Simulation summary

When AlZn4Ag3Sr2 (space group P-4m2, tetragonal) is calculated with r2SCAN meta-GGA, the formation energy is -0.22 eV per atom.
When PtY2Si2 (space group C2/m, monoclinic) is calculated with r2SCAN meta-GGA, the formation energy is -1.12 eV per atom.
When C8H18Cl4Si2 (space group P-1, triclinic) is calculated with r2SCAN+rVV10, the formation energy is -0.39 eV per atom.
When MgPbKCl6 (space group P-31c, trigonal) is calculated with r2SCAN+rVV10, the formation energy is -1.71 eV per atom.
When UCu2Ba2Se6 (space group C2/m, monoclinic) is calculated with r2SCAN+rVV10, the formation energy is -1.29 eV per atom.
We ran r2SCAN meta-GGA on Zn2AuLaGe (space group I4mm, tetragonal) and found that its formation energy is -0.65 eV per atom.
We ran r2SCAN meta-GGA on Sc3IrGe3 (space group Cmcm) and found that its formation energy is -0.88 eV per atom.
We ran r2SCAN meta-GGA on Ag4O3 (space group C2/c, monoclinic) and found that its formation energy is -0.14 eV per atom.